{"compound": "trigonal Mn2IrTe6", "space_group": "P-31m", "method": "r2SCAN+rVV10", "largest on-site spin moment (sphere-integrated) [Bohr magnetons]": 3.64}
{"compound": "hexagonal La2Mg6Ge3", "space_group": "P-62m", "method": "r²SCAN", "remark": "metallic, and in good metals electrons carry most of the heat", "bulk-to-shear modulus ratio": 1.31, "longitudinal sound velocity vL [km/s]": 5.22, "shear sound velocity [km/s]": 3.21, "mean sound speed [km/s]": 3.54, "Debye temperature TD [K]": 368, "κ_min [W m⁻¹ K⁻¹]": 0.79}
{"compound": "tetragonal Mg2Ir5ZnB2", "space_group": "P4/mbm", "method": "r²SCAN", "volume per atom [A^3/atom]": 13}
{"compound": "monoclinic PdPt4B", "space_group": "C2/c", "method": "r²SCAN", "reflectance (λ = 450 nm) [%]": 54, "reflectance (λ = 550 nm) [%]": 63, "reflectance (λ = 633 nm) [%]": 67, "reflectance (λ = 650 nm) [%]": 68}